First-principles data

formula	space group	system	functional	remark	result
bare W(110)	-	reaction [C3H8N]* + Hf(NMe2)4 → NMe2* + [C3H8N]Hf(NMe2)3* (Hf(NMe2)4 = tetrakis(dimethylamido)hafnium) at a full inhibitor layer of trimethylamine (bound by NMe3 → C3H8N* + ½ H2; 3.4 per nm²), less one molecule per cell,, 1.48 nm² cell	rev-vdW-DF2//r2SCAN+rVV10	not checked against measurements; an unconfirmed saddle	ETS − E(separated reactants) 1.24 eV; activation energy from the adsorbed state 1.97 eV
a shorted capacitor of polar (Pca21) Hf0.5Zr0.5O2 (001) between Mo(110) electrodes	-	8 cation planes thick, ordered alloy, bcc Mo strained to fit the film, abrupt single-domain model, polarization counted from cubic fluorite, with La in place of all the outermost cations and 1/2 O removed for each outermost cation at its top interface, polarized toward the top interface	PBEsol on r2SCAN+rVV10 geometries	the same calculation in HSE06 missed its lab check	electron barrier Φe at the interface with negative bound polarization charge 1.34 eV; electron barrier height for polarization directed toward the interface 1.29 eV; hole barrier height for polarization directed away from the interface 2.68 eV; hole Schottky barrier height with polarization pointing toward the interface 2.73 eV
a-Al2O3 (7.2 F/nm²)	-	C atom (bonded to 3 H and N; one of 6 alike) of intact adsorbed SiH(NMe2)3, θ = 0.90 nm⁻²	HSE06 ΔSCF on r2SCAN+rVV10 geometries	its lab check passed, but had no case like this; one small patch, and a learned potential made the glass; the surface is metastable, as it has a lower form	C 1s XPS binding energy referred to the vacuum level of the surface before adsorption and calibrated to a single measured peak 292.11 eV
bare Ru(0001)	-	reaction MoO2Cl2 → MoOCl2* + O* at a full inhibitor layer of 3-hexyne (bound by hexyne → C6H9* + ½ H2; 3.2 per nm²), 1.57 nm² cell	optB88-vdW//r2SCAN+rVV10	not checked against measurements; from a constrained structure, not a true saddle; the inhibitors move aside, over an unknown barrier; the top may be a constrained point on the way into the layer	ETS − E(separated reactants) 0.36 eV; shift of the transition-state energy by the inhibitor, inhibited less uninhibited surface, each at its best site 2.83 eV
HZO	Pc, No. 7	Si_Hf center, polar orthorhombic phase, Hf and Zr in alternate (001) planes, charge 0, C1 symmetry, local vibrational mode: the highest of 3	r2SCAN	its lab check passed, but had no case like this; the structure may be metastable in r2SCAN	harmonic frequency 981 cm⁻¹; harmonic frequency with the defect's ²⁸Si replaced by ³⁰Si 966 cm⁻¹; ¹⁸O-labelled mode wavenumber in the harmonic approximation (label replacing one ¹⁶O at 1.62 Å from the Si of the defect) 963 cm⁻¹
Sc at the Σ5 (210)[001] symmetric tilt grain boundary in fcc Rh	-	substituting for Rh 1.8 Å from the boundary plane, one solute atom per 0.81 nm²	r2SCAN	this method missed its lab check	ΔE_seg (bulk Rh substitutional reference, negative = exothermic segregation) -0.54 eV
interstitial H in amorphous In-Ga-Zn oxide (In:Ga:Zn = 3:1:1)	-	mean over sites	HSE06 + transition-state theory with r2SCAN prefactors	a learned potential made the glass; not checked against measurements	lg(k/s⁻¹) of the lowest-barrier H⁺ hop to a different O at 100 °C, charge state +1 5.7; lg(k/s⁻¹) of the lowest-barrier H⁺ hop to a different O at 250 °C, charge state +1 7.8; lg(k/s⁻¹) of the lowest-barrier H⁺ hop to a different O at 400 °C, charge state +1 8.9
a-SiO2 slab with 4.1 surface OH per nm²	-	reaction O-H* + Ru(EtCp)2 → O-Ru(EtCp)* + EtCpH (Ru(EtCp)2 = bis(ethylcyclopentadienyl)ruthenium) at a full inhibitor layer of dichlorodimethylsilane (bound by SiMe2Cl2 + H* → SiC2H6Cl* + HCl; 2.8 per nm²), less one molecule per cell,, 1.45 nm² supercell	HSE06-D3(BJ)//r2SCAN+rVV10	not checked against measurements; one patch of a glass that a learned potential made; the slab has a lower form	ETS − E(separated reactants) 1.81 eV; activation energy from the adsorbed state 2.75 eV; reaction energy before product desorption, relative to the separated reactants 1.23 eV; reaction energy between isolated reactants and isolated products 1.85 eV
silicon-I	-	Au_Si–N_Si pair, charge -1, spin 1/2, about Cs symmetry, nucleus: Si with 4 Si at 2.36 to 2.37 Å, 5.9 Å from the atom with the most spin, mean of 2 alike	PBEsol on HSE06 geometries	the isotropic part lacks core polarization	²⁹Si Fermi contact term -32.3 MHz; b(²⁹Si) (A∥ = a + 2b) -3.65 MHz
SiGe (F-43m) with Ga on 6.25% of the Si sites (1.5×10²¹ cm⁻³)	-	ordered alloy, periodic array of neutral dopants, at the undoped r2SCAN lattice, no spin-orbit coupling	r2SCAN	not checked against measurements	hole–dopant coupling strength (RMS matrix element × cell volume, Δk = 0.80 Å⁻¹, 0.36 eV from the VBM) 92 eV Å³
ring-closed CCCCHCH adsorbed on the aluminum-terminated (100) face of RuAl	-	-	rev-vdW-DF2	this method missed its lab check	formation energy relative to CH4(g) and H2(g) 7.05 eV
the aqueous cleavage of the Sn-O bond of Sn(OH)3-OSn(OH)3 (a cluster model of SnO2) by OH⁻	-	no further explicit waters, etchant at 1 mol/L, hydrolysis	ωB97M-V/SMD//B3LYP-D4	this method missed its lab check; the metal has fewer neighbors than in many solids, so may react far more easily than its film; the metal may hold too few waters; with so few waters the separated reactants lie too high, so the etchant seems too reactive; ωB97M-V's barriers on metals are below measured ones; forms with a further bridge, which can be much lower, were left out	ΔG‡ at 25 °C (maximum rise in G from the reactants or any prior minimum) 98.9 kJ mol⁻¹; log10 of the Eyring rate constant per bond (s⁻¹) at 25 °C and 1 M etchant -4.5